Relaxed structures from a DFT study of an O vacancy near the interface of SiO2 on Si0.5Ge0.5(001) strained to Si

They can include metastable forms and reference structures, such as a clean host or a free molecule. Learned potentials proposed many of the starting structures, and made any amorphous part.

A reaction's end (Ge44H7O68Si89, charge +1), relaxed in r2SCAN:
208
Lattice="10.8886 0 0 0 10.8886 0 0.5626 0.159 30.5215" pbc="T T T"
O 2.872 8.162 0.121
O 8.385 2.67 0.237
Si 4.391 4.159 0.603
Si 1.697 7.092 0.582
Si 3.947 9.318 0.619
Si 1.336 1.236 0.695
Si 7.286 1.547 0.749
Si 9.144 9.112 0.738
Si 9.453 3.79 0.819
Si 7.509 7.355 0.757
Si 2.802 5.398 1.862
Ge 5.627 8.228 1.943
Ge 5.715 2.804 2.025
Si 8.319 5.496 1.99
Ge 0.142 8.235 1.959
Si 2.823 10.875 1.999
Si 8.278 10.825 2.11
Ge 0.115 2.636 2.153
Ge 4.21 6.762 3.305
Ge 4.226 1.388 3.356
Si 1.539 4.08 3.39
Ge 9.718 6.79 3.427
Si 1.497 9.551 3.428
Ge 9.629 1.268 3.546
Si 7.021 4.156 3.46
Si 6.885 9.552 3.485
Si 2.88 8.17 4.745
Si 2.892 2.761 4.789
Si 8.324 2.76 4.848
Ge 5.56 5.427 4.83
Si 8.31 8.188 4.798
Ge 0.175 5.39 4.852
Ge 0.148 10.808 4.925
Ge 5.536 10.895 4.874
Ge 1.553 1.375 6.228
Si 4.2 4.077 6.241
Ge 1.575 6.809 6.219
Ge 6.977 6.815 6.228
Si 4.159 9.503 6.225
Ge 6.971 1.389 6.251
Si 9.666 4.059 6.26
Si 9.618 9.481 6.275
Si 8.303 5.397 7.628
Ge 0.154 8.162 7.647
Ge 5.578 8.201 7.644
Si 2.84 10.843 7.637
Ge 0.161 2.732 7.672
Ge 5.59 2.764 7.663
Si 2.874 5.412 7.65
Si 8.294 10.857 7.652
Ge 4.186 1.347 9.024
Ge 9.655 6.756 9.039
Ge 9.639 1.336 9.08
Si 1.552 4.068 9.063
Si 6.989 4.082 9.074
Ge 4.206 6.794 9.079
Si 1.512 9.517 9.062
Si 6.954 9.535 9.063
Si 8.305 8.155 10.408
Si 2.89 2.729 10.46
Si 8.309 2.74 10.491
Ge 5.606 5.399 10.495
Ge 11.036 5.368 10.464
Si 2.852 8.195 10.472
Ge 11.023 10.827 10.5
Ge 5.555 10.877 10.459
Si 9.595 9.46 11.845
Ge 1.566 1.343 11.875
Ge 6.918 1.379 11.895
Si 4.224 4.046 11.893
Si 9.671 4.054 11.901
Ge 1.535 6.759 11.869
Ge 7.016 6.799 11.886
Si 4.174 9.558 11.872
Ge 10.947 8.087 13.246
Ge 5.593 8.232 13.214
Si 8.217 10.781 13.207
Ge 11.076 2.716 13.287
Si 2.913 5.393 13.276
Si 8.349 5.399 13.31
Si 2.867 10.867 13.344
Ge 5.56 2.756 13.404
Ge 9.611 1.229 14.522
Ge 4.281 6.836 14.638
Si 1.464 9.415 14.573
Si 1.598 4.064 14.685
Si 6.901 9.516 14.713
Si 7.031 4.115 14.755
Ge 9.625 6.757 14.819
Ge 4.168 1.357 14.87
Si 10.938 10.689 15.87
Si 8.376 2.63 15.991
Si 2.809 8.135 15.99
Ge 11.137 5.367 16.139
Ge 5.823 5.675 16.127
Si 3.028 2.974 16.25
Si 8.226 8.213 16.151
Ge 5.608 10.84 16.251
O 1.106 0.836 16.584
Si 10.092 3.57 17.262
Si 4.253 4.577 17.378
Si 1.859 6.555 17.43
Si 3.97 9.524 17.445
Si 9.445 9.728 17.397
Si 7.327 1.132 17.451
Si 0.815 1.963 17.709
O 2.305 2.619 17.741
Ge 6.916 7.103 17.873
O 3.118 5.632 17.97
O 8.43 10.908 17.963
H 3.063 10.46 18.168
H 9.701 3.921 18.64
O 5.067 3.978 18.667
O 10.036 8.949 18.723
O 6.814 1.955 18.777
O 1.192 7.225 18.764
O 11.217 1.159 19.031
Si 5.276 8.43 19.04
Si 6.37 3.38 19.401
O 9.685 6.376 19.427
O 7.619 4.42 19.457
Si 10.693 7.66 19.459
Si 8.118 5.968 19.662
O 5.982 9.782 19.788
Si 10.94 1.234 20.608
O 5.89 3.104 20.911
O 9.35 1.197 20.991
O 11.056 8.128 20.973
O 0.694 2.609 21.128
Si 5.72 10.52 21.172
O 4.654 0.808 21.302
O 7.944 6.262 21.269
Si 4.63 7.579 21.258
O 0.713 10.782 21.254
O 3.277 2.988 21.491
O 3.126 7.208 21.718
Si 4.73 2.386 21.752
O 1.622 4.979 21.843
Si 10.939 9.449 21.898
O 7.064 10.938 21.892
Si 1.79 3.362 22.029
O 4.921 9.217 22.017
Si 8.643 0.294 22.138
O 9.357 9.733 22.15
O 5.621 6.698 22.167
Si 7.074 6.103 22.624
Si 2.409 6.098 22.698
H 4.562 9.378 22.902
O 6.952 4.568 23.123
O 5.207 2.525 23.29
O 0.791 9.221 23.311
O 1.532 2.854 23.534
O 3.569 5.325 23.525
O 8.779 1.017 23.559
O 1.472 6.788 23.799
O 7.624 6.989 23.864
Si 6.2 3.518 24.117
H 1.929 3.3 24.292
Si 0.673 8.047 24.419
O 10.032 7.625 24.616
Si 8.118 1.247 25.014
O 7.225 2.597 24.951
Si 3.919 5.17 25.098
O 5.319 4.377 25.162
Si 8.584 7.215 25.166
O 7.203 10.835 25.39
O 2.706 4.291 25.733
O 4.06 6.631 25.755
O 1.301 8.531 25.807
O 9.341 1.46 26.038
O 8.705 5.827 26.001
O 8.03 8.418 26.109
O 5.487 8.84 26.144
H 2.742 10.564 26.228
Si 6.925 9.579 26.395
O 0.786 2.721 26.635
Si 4.576 7.691 26.875
Si 2.115 9.418 26.901
Si 2.064 3.611 27.069
Si 10.192 2.264 27.151
O 9.384 3.638 27.477
Si 8.999 5.219 27.484
O 3.285 8.442 27.501
O 3.192 2.674 27.738
O 5.371 4.171 27.89
O 6.936 10.185 27.897
O 5.439 6.854 27.964
O 1.1 9.96 28.032
O 1.67 4.801 28.074
O 10.236 6.062 28.136
O 5.406 1.463 28.233
O 7.648 5.408 28.342
O 10.401 1.213 28.371
Si 4.618 2.853 28.482
Si 6.058 5.48 28.582
Si 6.182 0.243 28.985
Si 0.611 5.557 29.035
Si 11.042 10.774 29.071
O 9.922 9.765 29.677
O 1.425 6.746 29.766
H 7.763 7.294 29.848
O 5.126 10.215 29.804
O 7.275 0.927 29.95
O 4.433 3.168 30.06
O 10.906 4.493 30.084
H 2.47 2.281 30.202
O 5.751 5.42 30.177
O 0.991 0.317 30.375

A reaction's end (Ge44H7O68Si89, charge +1), relaxed in HSE06:
208
Lattice="10.8886 0 0 0 10.8886 0 0.5626 0.159 30.5215" pbc="T T T"
O 2.874 8.15 0.156
O 8.378 2.667 0.275
Si 4.401 4.153 0.632
Si 1.703 7.077 0.603
Si 3.942 9.311 0.644
Si 1.328 1.22 0.714
Si 7.285 1.54 0.774
Si 7.513 7.344 0.781
Si 9.148 9.102 0.757
Si 9.449 3.778 0.855
Si 2.812 5.396 1.883
Si 8.316 5.489 2.014
Ge 0.143 8.224 1.974
Ge 5.63 8.222 1.956
Si 2.808 10.859 2.02
Ge 5.715 2.794 2.052
Si 8.281 10.816 2.124
Ge 0.118 2.625 2.177
Ge 4.211 6.763 3.319
Ge 4.215 1.382 3.364
Si 1.542 4.078 3.399
Ge 9.716 6.788 3.44
Si 1.491 9.541 3.445
Si 7.018 4.154 3.479
Si 6.884 9.55 3.493
Ge 9.625 1.262 3.562
Si 2.891 2.762 4.795
Ge 5.557 5.429 4.839
Si 2.88 8.17 4.752
Si 8.309 8.19 4.8
Si 8.323 2.762 4.855
Ge 0.177 5.389 4.855
Ge 0.144 10.804 4.936
Ge 5.532 10.895 4.874
Ge 1.55 1.379 6.228
Ge 6.966 1.391 6.248
Si 4.194 4.082 6.242
Ge 1.573 6.81 6.22
Ge 6.976 6.82 6.227
Si 4.154 9.508 6.224
Si 9.664 4.064 6.259
Si 9.609 9.483 6.279
Si 2.87 5.417 7.647
Si 8.302 5.403 7.62
Ge 0.15 8.166 7.64
Ge 5.576 8.211 7.634
Si 2.839 10.85 7.63
Si 8.288 10.863 7.646
Ge 0.159 2.74 7.666
Ge 5.588 2.772 7.656
Ge 4.181 1.36 9.013
Ge 9.649 6.766 9.029
Si 1.509 9.526 9.046
Ge 9.632 1.348 9.067
Si 1.547 4.079 9.054
Si 6.987 4.092 9.06
Ge 4.202 6.808 9.063
Si 6.947 9.548 9.052
Si 2.887 2.746 10.443
Ge 11.032 5.382 10.45
Si 8.298 8.171 10.387
Ge 5.551 10.895 10.444
Si 8.305 2.755 10.473
Ge 5.604 5.414 10.47
Si 2.849 8.21 10.451
Ge 11.022 10.841 10.475
Ge 1.56 1.359 11.849
Ge 1.536 6.778 11.845
Si 9.588 9.48 11.811
Si 4.161 9.58 11.848
Ge 6.913 1.401 11.876
Si 4.218 4.071 11.865
Si 9.662 4.069 11.88
Ge 7.009 6.814 11.861
Ge 10.945 8.115 13.203
Ge 5.582 8.251 13.177
Si 8.223 10.803 13.174
Ge 11.07 2.733 13.257
Si 2.907 5.411 13.251
Si 8.341 5.417 13.279
Si 2.857 10.887 13.318
Ge 5.558 2.792 13.373
Ge 9.608 1.254 14.497
Si 1.438 9.453 14.543
Ge 4.263 6.867 14.606
Si 1.592 4.076 14.65
Si 7.021 4.149 14.731
Si 6.906 9.53 14.659
Ge 4.148 1.403 14.824
Ge 9.637 6.773 14.761
Si 2.769 8.156 15.946
Si 10.926 10.726 15.86
Si 8.377 2.666 15.952
Ge 11.132 5.382 16.088
Ge 5.797 5.707 16.095
Si 8.256 8.238 16.073
Si 3.006 2.999 16.23
Ge 5.636 10.901 16.164
O 1.082 0.857 16.603
Si 10.081 3.603 17.234
Si 3.899 9.653 17.304
Si 7.331 1.18 17.416
Si 4.227 4.607 17.358
Si 1.828 6.575 17.398
Si 9.43 9.751 17.363
Si 0.797 1.995 17.721
O 2.286 2.651 17.715
Ge 6.965 7.121 17.788
O 3.09 5.664 17.924
O 8.401 10.923 17.912
H 3.07 10.589 18.104
O 5.038 4.005 18.636
H 9.651 3.998 18.587
O 6.806 2.017 18.715
O 1.123 7.219 18.715
Si 5.442 8.711 18.68
O 9.992 8.949 18.678
O 11.2 1.22 19.052
Si 6.332 3.409 19.385
O 7.566 4.473 19.432
Si 10.65 7.678 19.443
O 9.617 6.414 19.466
Si 8.055 6.007 19.689
O 5.951 9.818 19.748
H 4.795 7.577 20.138
Si 10.926 1.245 20.638
O 5.852 3.115 20.88
O 11.056 8.154 20.929
O 9.339 1.186 21.011
O 0.678 2.61 21.176
Si 5.654 10.424 21.234
O 0.711 10.786 21.243
O 4.667 0.797 21.268
O 7.798 6.308 21.268
O 3.266 2.966 21.519
Si 4.726 2.352 21.741
Si 4.587 7.673 21.679
O 7.057 10.871 21.838
O 1.603 4.96 21.912
O 3.067 7.231 21.921
Si 10.947 9.451 21.89
O 4.92 9.207 22.025
Si 8.61 0.256 22.13
Si 1.791 3.341 22.077
O 9.367 9.718 22.14
O 5.579 6.683 22.431
Si 7.068 6.098 22.706
Si 2.345 6.069 22.817
O 6.992 4.546 23.153
O 5.232 2.515 23.265
O 0.802 9.18 23.283
O 8.731 0.963 23.56
O 1.536 2.816 23.574
O 3.504 5.28 23.614
O 1.375 6.73 23.905
O 7.729 6.959 23.894
Si 6.211 3.489 24.118
H 1.958 3.232 24.331
Si 0.684 8.081 24.458
O 10.043 7.743 24.75
Si 8.105 1.21 25.023
O 7.215 2.559 24.961
O 5.33 4.344 25.165
Si 3.924 5.124 25.161
Si 8.614 7.225 25.232
O 7.206 10.807 25.443
O 2.734 4.225 25.802
O 4.069 6.575 25.83
O 1.382 8.627 25.782
O 9.344 1.452 26.022
O 8.76 5.825 26.038
O 7.986 8.381 26.178
O 5.466 8.821 26.211
Si 6.9 9.558 26.44
H 2.833 10.611 26.37
O 0.787 2.68 26.671
Si 4.567 7.664 26.924
Si 2.159 9.442 26.944
Si 2.057 3.568 27.12
Si 10.183 2.235 27.154
O 9.392 3.615 27.494
Si 9.007 5.194 27.512
O 3.272 8.406 27.548
O 3.169 2.639 27.822
O 5.343 4.16 27.926
O 6.918 10.176 27.939
O 5.432 6.838 28.021
O 1.648 4.768 28.105
O 1.101 9.943 28.06
O 10.223 6.035 28.201
O 5.406 1.463 28.278
O 7.639 5.374 28.343
O 10.37 1.175 28.368
Si 4.606 2.841 28.527
Si 6.055 5.459 28.607
Si 6.175 0.238 29.019
Si 0.61 5.531 29.074
Si 11.034 10.758 29.079
O 9.926 9.745 29.701
O 1.437 6.713 29.799
O 5.116 10.223 29.845
H 7.777 7.265 29.875
O 7.266 0.917 29.987
O 4.429 3.163 30.104
O 10.918 4.479 30.139
H 2.497 2.263 30.245
O 5.777 5.394 30.207
O 0.968 0.33 30.383

A reaction's end (Ge44H7O68Si89, charge +1), relaxed in HSE06:
208
Lattice="10.8886 0 0 0 10.8886 0 0.5626 0.159 30.5215" pbc="T T T"
O 2.874 8.157 0.139
O 8.38 2.677 0.266
Si 4.4 4.167 0.628
Si 1.7 7.088 0.594
Si 3.944 9.317 0.635
Si 1.337 1.229 0.709
Si 7.285 1.552 0.771
Si 9.453 3.792 0.836
Si 7.52 7.357 0.782
Si 9.149 9.121 0.754
Si 2.812 5.409 1.881
Ge 5.713 2.803 2.049
Si 8.324 5.498 2.011
Ge 0.145 8.236 1.971
Ge 5.633 8.231 1.955
Si 2.812 10.862 2.017
Si 8.281 10.829 2.126
Ge 0.124 2.64 2.164
Ge 4.217 6.77 3.322
Ge 4.22 1.384 3.367
Si 1.548 4.085 3.401
Ge 9.723 6.794 3.442
Si 1.498 9.545 3.448
Si 7.024 4.16 3.477
Si 6.889 9.556 3.497
Ge 9.634 1.274 3.557
Si 2.896 2.765 4.8
Ge 5.565 5.433 4.843
Si 2.886 8.173 4.76
Si 8.314 8.194 4.806
Si 8.329 2.766 4.858
Ge 0.183 5.394 4.861
Ge 0.15 10.811 4.936
Ge 5.537 10.898 4.883
Ge 1.558 1.379 6.237
Si 4.204 4.081 6.25
Ge 1.582 6.81 6.231
Ge 6.984 6.82 6.237
Si 4.163 9.507 6.235
Ge 6.977 1.391 6.257
Si 9.671 4.064 6.267
Si 9.619 9.485 6.285
Si 8.31 5.401 7.633
Si 2.847 10.847 7.644
Ge 0.166 2.738 7.678
Ge 5.598 2.77 7.668
Si 2.881 5.414 7.66
Ge 0.16 8.167 7.652
Ge 5.584 8.207 7.65
Si 8.298 10.861 7.659
Ge 4.194 1.352 9.027
Ge 9.661 6.761 9.043
Ge 9.643 1.343 9.085
Si 1.559 4.072 9.068
Si 6.998 4.088 9.078
Ge 4.212 6.801 9.084
Si 1.52 9.522 9.066
Si 6.961 9.541 9.068
Si 8.312 8.161 10.408
Si 2.898 2.735 10.459
Si 8.314 2.747 10.495
Ge 5.615 5.406 10.495
Ge 11.046 5.376 10.466
Si 2.859 8.203 10.476
Ge 11.032 10.834 10.499
Ge 5.564 10.884 10.462
Si 9.601 9.468 11.84
Ge 1.578 1.347 11.873
Ge 6.925 1.387 11.901
Si 4.231 4.052 11.888
Si 9.678 4.061 11.899
Ge 1.545 6.768 11.873
Ge 7.024 6.806 11.887
Si 4.181 9.567 11.873
Ge 10.956 8.103 13.243
Ge 5.602 8.242 13.213
Si 8.227 10.783 13.203
Ge 11.087 2.723 13.279
Si 2.925 5.399 13.272
Si 8.357 5.405 13.305
Si 2.879 10.874 13.345
Ge 5.561 2.766 13.403
Ge 9.627 1.233 14.511
Ge 4.288 6.84 14.634
Si 1.476 9.428 14.576
Si 1.611 4.067 14.675
Si 7.038 4.123 14.746
Si 6.913 9.525 14.71
Ge 9.632 6.77 14.806
Ge 4.176 1.364 14.872
Si 10.948 10.7 15.871
Si 8.381 2.63 15.967
Si 2.818 8.141 15.986
Ge 11.142 5.373 16.113
Ge 5.836 5.686 16.121
Si 8.234 8.217 16.145
Ge 5.62 10.849 16.246
Si 3.026 2.979 16.25
O 1.094 0.842 16.615
Si 10.083 3.588 17.235
Si 7.344 1.141 17.443
Si 4.264 4.579 17.367
Si 1.869 6.546 17.407
Si 3.985 9.528 17.431
Si 9.453 9.733 17.384
Si 0.803 1.988 17.716
O 2.292 2.642 17.734
Ge 6.928 7.114 17.861
O 8.448 10.916 17.944
O 3.125 5.632 17.952
H 3.073 10.462 18.148
H 9.665 3.975 18.596
O 6.854 2.001 18.745
O 5.086 3.993 18.651
O 10.064 8.947 18.707
O 1.203 7.186 18.768
Si 5.308 8.475 19.028
O 11.197 1.219 19.053
Si 6.375 3.392 19.404
Si 10.711 7.668 19.448
O 7.612 4.447 19.503
O 9.678 6.415 19.514
Si 8.098 5.998 19.686
O 5.973 9.838 19.747
Si 10.897 1.257 20.624
O 5.859 3.083 20.89
O 11.221 8.167 20.933
O 9.314 1.184 21.001
H 2.348 7.556 21.091
O 0.638 2.624 21.179
Si 5.648 10.426 21.222
O 4.636 0.782 21.287
O 7.859 6.332 21.274
Si 4.734 7.723 21.294
O 0.703 10.818 21.258
O 3.254 2.965 21.484
Si 4.712 2.338 21.727
O 3.048 7.178 21.665
O 1.605 4.942 21.917
Si 10.941 9.476 21.873
O 7.029 10.889 21.884
O 4.907 9.178 21.996
O 9.344 9.678 22.03
Si 8.596 0.231 22.106
Si 1.785 3.307 22.059
O 5.516 6.638 22.181
Si 7.003 6.111 22.63
Si 2.349 6.034 22.806
O 6.925 4.566 23.096
O 5.173 2.528 23.265
O 0.744 9.238 23.304
O 8.79 0.882 23.558
O 1.554 2.802 23.563
O 3.568 5.38 23.584
O 1.415 6.821 23.807
O 7.566 6.975 23.879
Si 6.193 3.492 24.075
H 2 3.195 24.319
Si 0.61 8.09 24.43
O 9.975 7.655 24.595
O 7.244 2.566 24.86
Si 8.122 1.212 24.987
O 5.331 4.341 25.15
Si 3.948 5.151 25.154
Si 8.537 7.223 25.167
O 7.192 10.842 25.433
O 2.724 4.266 25.748
O 4.088 6.594 25.824
O 1.244 8.557 25.812
O 9.344 1.479 26
O 8.71 5.845 26.004
O 7.992 8.419 26.117
O 5.465 8.846 26.218
H 2.73 10.559 26.234
Si 6.9 9.587 26.426
O 0.784 2.718 26.644
Si 4.56 7.692 26.924
Si 2.089 9.422 26.904
Si 10.179 2.266 27.133
Si 2.056 3.607 27.087
O 9.379 3.645 27.458
Si 8.992 5.224 27.482
O 3.235 8.421 27.499
O 3.18 2.683 27.775
O 5.351 4.187 27.911
O 6.928 10.2 27.926
O 5.412 6.867 28.031
O 1.079 9.968 28.036
O 1.648 4.807 28.067
O 10.223 6.059 28.154
O 10.369 1.207 28.347
O 5.398 1.48 28.269
O 7.634 5.413 28.327
Si 4.608 2.867 28.51
Si 6.051 5.487 28.607
Si 6.174 0.256 29.012
Si 0.6 5.554 29.047
Si 11.024 10.787 29.069
O 9.92 9.777 29.697
O 1.427 6.727 29.786
O 5.119 10.229 29.83
H 7.786 7.278 29.875
O 7.262 0.936 29.979
O 4.423 3.192 30.082
O 10.898 4.492 30.096
H 2.519 2.266 30.243
O 5.781 5.409 30.204
O 0.976 0.354 30.359
